- EuMgPd (No. 62): PBE net magnetization 2.34 μ_B/atom
- CaMgNiH₄ (No. 198): r2SCAN net magnetization 0.00 μ_B/atom